Q: What does ωB97M-V/SMD//B3LYP-D4 give for OH⁻-induced rupture of the Ge-O linkage in the Ge(SiH3)3-OH cluster (a model of SiGe) in aqueous solution (3 additional explicit water molecules, 1 M etchant, associative mechanism) (remark: this method missed its lab check)?
A: The gas-phase electronic contribution to the activation free energy at 25 °C is -85.6 kJ mol⁻¹, the implicit-solvent correction to the activation free energy at 25 °C is 55.3 kJ mol⁻¹, the ΔZPE term of the free-energy barrier ΔG‡ at 25 °C is 2.7 kJ mol⁻¹, the thermal correction to ΔH‡ at 25 °C (ZPE not included) is -2.3 kJ mol⁻¹ and the entropic contribution (−TΔS‡) to the Gibbs free energy of activation at 25 °C is 58.8 kJ mol⁻¹.

Q: What does ωB97M-V/SMD//B3LYP-D4 give for the Si-O bond-breaking step in wet etching of Zr silicate by aqueous OH⁻ (cluster model SiF3-OZr(OH)3) (3 additional explicit water molecules, 1 M etchant, associative mechanism) (remark: this method missed its lab check; the metal has fewer neighbors than in many solids, so may react far more easily than its film; the metal may hold too few waters; forms with a further bridge, which can be much lower, were left out)?
A: The gas-phase electronic contribution to the activation free energy at 25 °C is 29.4 kJ mol⁻¹, the implicit-solvent correction to the activation free energy at 25 °C is 23.9 kJ mol⁻¹, the ΔZPE term of the free-energy barrier ΔG‡ at 25 °C is -14.6 kJ mol⁻¹, the thermal correction to ΔH‡ at 25 °C (ZPE not included) is -4.9 kJ mol⁻¹ and the entropic contribution (−TΔS‡) to the Gibbs free energy of activation at 25 °C is 10.1 kJ mol⁻¹.

Q: What does ωB97M-V/SMD//B3LYP-D4 give for the aqueous cleavage of the Si-Si bond of SiF3-SiH2F (a cluster model of silicon) by HF2⁻ (3 further explicit waters, etchant at 1 mol/L, associative path) (remark: this method missed its lab check)?
A: The gas-phase electronic contribution to the activation free energy at 25 °C is 140.7 kJ mol⁻¹, the implicit-solvent correction to the activation free energy at 25 °C is -86.0 kJ mol⁻¹, the ΔZPE term of the free-energy barrier ΔG‡ at 25 °C is -3.0 kJ mol⁻¹, the thermal correction to ΔH‡ at 25 °C (ZPE not included) is -2.7 kJ mol⁻¹ and the entropic contribution (−TΔS‡) to the Gibbs free energy of activation at 25 °C is 6.0 kJ mol⁻¹.

Task: estimate the ωB97M-V/SMD//B3LYP-D4 result for the aqueous cleavage of the Si-N bond of SiCl(OH)2-NHSiH3 (a cluster model of nitride with leftover Cl) by OH⁻ with N(CH3)4⁺ (with 3 extra water molecules treated explicitly, 1 mol L⁻¹ preassembled etchant, via an associative pathway) (remark: this method missed its lab check; ωB97M-V's Si-N barriers are far below those from measured etch rates).
Answer: gas-phase electronic contribution to the activation free energy at 25 °C 17.7 kJ mol⁻¹, implicit-solvent correction to the activation free energy at 25 °C 58.6 kJ mol⁻¹, ΔZPE term of the free-energy barrier ΔG‡ at 25 °C -8.6 kJ mol⁻¹, thermal correction to ΔH‡ at 25 °C (ZPE not included) -4.5 kJ mol⁻¹ and entropic contribution (−TΔS‡) to the Gibbs free energy of activation at 25 °C 8.8 kJ mol⁻¹

Task: estimate the ωB97M-V/SMD//B3LYP-D4 result for HF-mediated Ti–O bond scission in the TiO2 model cluster Ti(OH)3-OTi(OH)3 in water (without additional explicit water molecules, etchant 1 mol L⁻¹, route in which the metal binds the incoming group first) (remark: this method missed its lab check; the metal has fewer neighbors than in many solids, so may react far more easily than its film; the metal may hold too few waters; ωB97M-V's barriers on metals are below measured ones; forms with a further bridge, which can be much lower, were left out).
Answer: gas-phase electronic contribution to the activation free energy at 25 °C 84.1 kJ mol⁻¹, implicit-solvent correction to the activation free energy at 25 °C -11.5 kJ mol⁻¹, ΔZPE term of the free-energy barrier ΔG‡ at 25 °C -4.8 kJ mol⁻¹, thermal correction to ΔH‡ at 25 °C (ZPE not included) -3.7 kJ mol⁻¹ and entropic contribution (−TΔS‡) to the Gibbs free energy of activation at 25 °C 6.4 kJ mol⁻¹

Task: estimate the ωB97M-V/SMD//B3LYP-D4 result for the aqueous-phase hydrolysis of the Ge-Si linkage by water in the Ge(SiH3)(OH)F-SiH3 cluster representing SiGe (extra explicit H2O: 3, medium: pure water, mechanism: associative) (remark: this method missed its lab check; ωB97M-V's barriers for Ge and SiGe are far above those from measured etch rates).
Answer: gas-phase electronic contribution to the activation free energy at 25 °C 137.3 kJ mol⁻¹, implicit-solvent correction to the activation free energy at 25 °C -26.2 kJ mol⁻¹, ΔZPE term of the free-energy barrier ΔG‡ at 25 °C 0.9 kJ mol⁻¹, thermal correction to ΔH‡ at 25 °C (ZPE not included) -2.5 kJ mol⁻¹ and entropic contribution (−TΔS‡) to the Gibbs free energy of activation at 25 °C 48.6 kJ mol⁻¹

Task: estimate the ωB97M-V/SMD//B3LYP-D4 result for the Sc(OH)F(H2O)-NHSc(OH)2(H2O) + H2O2(aq) Sc-N bond-cleavage step without O-O scission, on a cluster model of ScN (3 additional explicit water molecules, 1 M etchant, pathway in which the metal first binds the incoming group) (remark: this method missed its lab check; the metal has fewer neighbors than in many solids, so may react far more easily than its film; the metal may hold too few waters; ωB97M-V's barriers on metals are below measured ones; forms with a further bridge, which can be much lower, were left out).
Answer: gas-phase electronic contribution to the activation free energy at 25 °C 15.1 kJ mol⁻¹, implicit-solvent correction to the activation free energy at 25 °C 40.2 kJ mol⁻¹, ΔZPE term of the free-energy barrier ΔG‡ at 25 °C -4.1 kJ mol⁻¹, thermal correction to ΔH‡ at 25 °C (ZPE not included) -3.8 kJ mol⁻¹ and entropic contribution (−TΔS‡) to the Gibbs free energy of activation at 25 °C 7.3 kJ mol⁻¹

Task: estimate the ωB97M-V/SMD//B3LYP-D4 result for aqueous-phase scission of the germanium–oxygen bond in Ge(OH)3-OGe(OH)3 (a molecular model for GeO2) by the HF2⁻ ion (3 additional explicit water molecules, 1 M etchant, associative mechanism) (remark: this method missed its lab check).
Answer: gas-phase electronic contribution to the activation free energy at 25 °C 13.9 kJ mol⁻¹, implicit-solvent correction to the activation free energy at 25 °C 3.1 kJ mol⁻¹, ΔZPE term of the free-energy barrier ΔG‡ at 25 °C 2.7 kJ mol⁻¹, thermal correction to ΔH‡ at 25 °C (ZPE not included) -2.7 kJ mol⁻¹ and entropic contribution (−TΔS‡) to the Gibbs free energy of activation at 25 °C 5.0 kJ mol⁻¹